Simulation summary

O diffusion along the W Σ13(431)[-111] symmetric tilt GB (bcc)
functional: PBEsol
remark: the same calculation in r2SCAN missed its lab check
energy difference between substitutional O and the most stable state of O there: 0.97 eV
ΔE(O_i) relative to the most stable O state there: 0.00 eV

monoclinic ZrO2 (P21/c), zirconium-site beryllium, total spin moment of 0 μB in the 0 charge state and 1 μB in the -1 charge state, with a metastable structure in the -1 charge state
functional: HSE06
remark: it has rearranged away from the named sites; the same atoms are lower as another defect; one charge is never the lowest (negative U); one vibration describes it poorly; from an extrapolated curve; such values missed their lab check
Huang–Rhys S of the final charge state 0 after a vertical transition at the geometry of charge state -1: 29
Huang–Rhys S of the final charge state -1 after a vertical transition at the geometry of charge state 0: 92

Si, complex formed by chromium in an interstitial position and substitutional zinc, net spin moment: 4 μB for charge 0, 5 μB for charge -1
functional: HISS + one-dimensional multiphonon theory with HSE06 coupling
remark: the carrier changes its orbital on the way; depends on where the coupling is taken; such values missed their lab check badly, and real capture can be far faster
electron-capture cross section of the 0 charge state at 300 K, direct multiphonon process: 2.1e-17 cm²

hydroxylated rutile SnO2(110), with 4.7 terminal OH and 4.7 bridging OH per nm², after replacing 4.7 OH per nm² by Br, removal of one surface atom as SnBr4(g), 1.29 nm² cell
functional: HSE06//r2SCAN+rVV10
remark: not checked against measurements; an upper bound; sensitive to the slab's thickness
lowest-energy removal cost among the sites examined, any ligands taken off the surface: 4.36 eV

amorphous ternary oxide containing indium and gallium in a mole ratio of 1 to 1, O atom (bonded to 1 In and 2 Ga; to 1 In and 3 Ga without the defect; 2.60 Å from the defect) at an O vacancy (charge +2; the missing O was bonded to 2 In and 2 Ga; nearest metals Ga at 2.0 Å, Ga at 2.1 Å, In at 2.4 Å, In at 2.5 Å and Ga at 3.2 Å)
functional: r²SCAN
remark: not checked against measurements; a learned potential made the glass; without the cell's charged background, about 0.2 eV higher per unit of positive charge; with the core hole its sign may differ
initial-state O 1s core-level shift (CLS) from the mean O binding energy in the defect-free film: -0.02 eV
ΔE_B(O 1s, initial state) with respect to the same site in the defect-free cell: 0.42 eV

In-Ga-Zn oxide (amorphous, 2:3:1 metal atomic ratio), Ga atom (bonded to 4 O; 3.45 Å from the defect) at interstitial H (charge -1; as H on metal; nearest metals In at 2.0 Å, In at 2.0 Å, Ga at 2.6 Å, Zn at 3.2 Å and In at 3.3 Å)
functional: LAK on r2SCAN geometries
remark: such values missed their lab check; a learned potential made the glass; usually not the lowest form at this charge
quadrupole interaction constant C_Q of the ⁷¹Ga nucleus: 9.7 MHz

Ru(0001), with a full layer of H in fcc hollows, N atom (in a molecule with no bond to the surface; bonded to 2 C and Si) of intact adsorbed SiMe3(NMe2), coverage 0.99 per nm²
functional: RPBE ΔSCF on r2SCAN+rVV10 geometries
remark: not checked against measurements; the hole is probably overscreened in this small cell
core-level N 1s binding-energy shift (relative to N bonded to 2 C and Si in gaseous SiMe3(NMe2), after adding the adsorbate-free surface's work function): -0.95 eV

rhombohedral Bi2Se3 (R-3m), bismuth-site palladium, atoms exchanged with reservoirs of the pure elements
functional: HSE06
remark: a hybrid suits this metal reservoir poorly; not checked against measurements
E_form (E_F at midgap): 1.02 eV
most stable charge state with the Fermi level at midgap: -1 e
formation energy in the +1 charge state with the Fermi level at the valence band maximum: 0.76 eV
formation energy in the 0 charge state with the Fermi level at the valence band maximum: 1.06 eV
formation energy in the -1 charge state with the Fermi level at the valence band maximum: 1.44 eV

In-Ga-Zn oxide (amorphous, 1:4:1 metal atomic ratio), Ga atom (neighbours O at 1.87, 1.89, 1.98 and 2.30 Å; nearest metal Ga at 3.13 Å; 1.72 Å from the defect) with the most spin in its sphere at an O vacancy (charge +1; the missing O was bonded to 2 Ga and 1 Zn; nearest metals Ga at 1.7 Å, Ga at 2.5 Å, Zn at 2.6 Å, Ga at 2.9 Å and Ga at 3.5 Å)
functional: HSE06 on r2SCAN geometries
remark: a learned potential made the glass; it may ionize in a larger cell; this form is never the stable one in HSE06
s-like net spin within the atom's PAW radius: 0.179 electrons
n_p↑ − n_p↓ within the atomic PAW sphere: 0.104 electrons
atomic d spin population ρ_d within the PAW radius: 0.004 electrons

CH3N(CH2)CH2CH2N adsorbed on Al-terminated Ni2Al3(10-11)
functional: rev-vdW-DF2
adsorbate net charge from Bader charge analysis: -2.57 e
work function change upon adsorption at one adsorbate per 1.21 nm²: -0.77 eV
ω_max of the adsorbate (harmonic): 3006 cm^-1

(V_O + N) complex near the SiO2/Si0.75Ge0.25(001) interface with Si0.75Ge0.25 coherently strained to Si, 0.3 Å from interface 1 on the Si0.75Ge0.25 side
functional: HSE06
remark: one site in one model; a metastable level; the defect moves or rebonds away from this site; this method missed its lab check
E(+1/0) − E_V, with E_V of Si0.75Ge0.25: 0.30 eV

second intermediate (Int2) in aqueous F⁻ cleavage of the Sc-O bond in the ScF2(H2O)-OSc(OH)2(H2O) Sc2O3 cluster model, 3 further explicit waters, etchant at 1 mol/L, a path on which the metal first binds the new group; at this point: with the bond whole and a new group other than water on the metal
functional: B3LYP-D4/C-PCM
Sc–O distance to the leaving group: 2.368 Å

monoclinic HfO2 (P21/c), Y on Hf's site next to a vacancy of O, in its lowest form at each charge
functional: DD-r2SCAN
remark: the supercell may bias an open shell's anisotropy; not checked against measurements
algebraically smallest eigenvalue of P_ij, the elastic dipole tensor, in the 0 charge state (positive if the crystal expands): 4.2 eV
median of the three elastic dipole tensor eigenvalues for the defect with charge 0 (positive when the crystal tends to expand): 5.0 eV
maximum eigenvalue of the elastic dipole tensor P_ij for q = 0 (positive = expansive): 8.7 eV

amorphous ternary oxide containing gallium and zinc in a mole ratio of 5 to 1, O atom (bonded to 3 Ga and 1 Zn; 2.39 Å from the defect) at an O vacancy holding one H (charge +1; as H on metal; the missing O was bonded to 3 Ga; nearest metals Ga at 1.7 Å, Ga at 2.7 Å, Ga at 2.8 Å, Ga at 3.1 Å and Ga at 3.4 Å)
functional: r²SCAN
remark: not checked against measurements; a learned potential made the glass; without the cell's charged background, about 0.2 eV higher per unit of positive charge; with the core hole its sign may differ
initial-state O 1s core-level shift (CLS) from the mean O binding energy in the defect-free film: 0.04 eV
ΔE_B(O 1s, initial state) with respect to the same site in the defect-free cell: 0.10 eV

Nb(110) (clean surface), ordered monolayer of the amine C12H27N (R-NH2 → RNH2*, R = dodecyl), coverage 3.72 molecules nm⁻², 2 per surface cell
functional: rev-vdW-DF2
remark: this kind of calculation missed its lab check; such tilts were far too large
average chain tilt angle with respect to the surface normal: 49.5 deg

free-standing (111) slab of polar orthorhombic (Pca21) Hf0.5Zr0.5O2 with 6 cation layers, polar axis c, Hf and Zr in alternate planes, with 1 × (OH⁻ added on the positive face and H⁺ added on the negative face), doped with 2 Gd for Hf and 1 O vacancy per 45 Å² cell, dopants in the middle layers
functional: r2SCAN+rVV10
remark: not checked against measurements; the doped film is only metastable; sensitive to the arrangement of H; the k-mesh can miss a band edge; 4f levels left out
ionization potential of the positively poled surface: 6.58 eV
ionization potential of the negatively polarized surface: 5.57 eV
electron affinity (EA) on the face with positive polarisation charge: 2.84 eV
χ (P⁻ surface): 1.83 eV
theoretical band-gap energy (counting any surface states): 3.74 eV

rutile GeO2, V_O, uncharged defects, mean over crystal directions
functional: PBEsol (partly with r2SCAN force constants) + T-matrix and Boltzmann transport
remark: the same calculation in r2SCAN missed its lab check; a lower structure may have been missed; this charge state may not be the stable one
lattice thermal conductivity κ_L (300 K, 1e17 defects/cm³): 44.9 W/(m K)
lattice component of the thermal conductivity at 300 K with 1 × 10¹⁸ defects per cm³: 44.6 W/(m K)
κ_ph (T = 300 K, n_def = 1 × 10¹⁹ cm⁻³): 42.1 W/(m K)
κ_L at 300 K with 1 × 10²⁰ defects/cm³: 30.6 W/(m K)
phononic thermal conductivity at 300 K with 1 × 10²¹ defects per cubic centimetre: 13.6 W/(m K)

hydrolytic Si–N scission by the acid H3O⁺(aq) in a SiF3-NHSiH3 cluster representing silicon nitride, microsolvated by 3 extra waters, 1 mol/L etchant, associative route
functional: r2SCAN-D4/SMD//B3LYP-D4
remark: this method missed its lab check; no saddle was found, so a constrained structure stands in for it
Gibbs free energy of TS3 (Si-N bond cleavage) relative to the separated reactants at 25 °C: 24.8 kJ/mol

O adsorbed on clean InP(110), coverage 16.3 nm⁻², removal of one surface atom as In(g), 1.47 nm² surface cell
functional: HSE06//r2SCAN+rVV10
remark: not checked against measurements; a rebuilt layer, which a real surface needn't reach; an upper bound
lowest-energy removal cost among the sites examined, any ligands taken off the surface: 6.86 eV

the gas-phase ion-pair formation e⁻ + PtCpMe3 → PtMe3⁺ + Cp⁻ + e⁻
functional: r2SCAN-D4//ωB97X-D3(BJ)
remark: not checked against measurements
thermochemical reaction threshold ΔE(0 K): 7.82 eV

Ti/Rh(111) (single adatom)
functional: PBEsol
nearest-neighbor Rh distance at the lowest-energy site: 2.29 Å
adsorption height at the most stable site, measured from the clean surface's topmost atom: 1.68 Å
net atomic charge from Bader analysis at the most stable site: 1.15 e
absolute Hirshfeld spin moment of the adatom at its most stable site: 0.00 Bohr magnetons
E_hcp − E_fcc: -0.235 eV

GaN(0001) with Cl:Ga(top) = 3:4, ligand transfer Cl* + H(Me2amd) → Me2amd* + HCl (Me2amd = N,N'-dimethylacetamidinate), which hands Me2amd to a top Ga atom (originally bonded to 3 N and 2 Cl), 1.05 nm² surface cell
functional: r2SCAN+rVV10
remark: the polar slab has an unscreened field; the saddle may be that of another motion
ZPE(TS) − ZPE(adsorbed state): 0.00 eV
zero-point energy correction to the transition-state energy, relative to the separated reactants: 0.00 eV

amorphous In-Zn oxide (In:Zn = 1:3), Zn atom (bonded to 4 O; to 5 O without the defect; 3.90 Å from the defect) at an O vacancy (charge +2; the missing O was bonded to 2 In and 1 Zn; nearest metals In at 2.4 Å, In at 2.4 Å, Zn at 2.7 Å, Zn at 3.0 Å and Zn at 3.4 Å)
functional: r²SCAN
remark: such values missed their lab check; a learned potential made the glass
⁶⁷Zn NMR quadrupolar coupling parameter C_Q: -14.4 MHz
EFG asymmetry parameter η: 0.41

gas-phase reaction of AlH(CH3)2 with (CH3)2NNH2 giving AlH(CH3N(CH3)NH)(CH3) and CH4
functional: transition-state theory with Eckart tunneling on CCSD(T)//ωB97X-D3(BJ)
remark: the same calculation in ωB97M-V missed its lab check on rates
log10(k_∞/cm³ molecule⁻¹ s⁻¹) at 100 °C: -17.4
log10(k_∞/cm³ molecule⁻¹ s⁻¹) at 200 °C: -17.0
log10(k_∞/cm³ molecule⁻¹ s⁻¹) at 300 °C: -16.7
log10(k_∞/cm³ molecule⁻¹ s⁻¹) at 400 °C: -16.5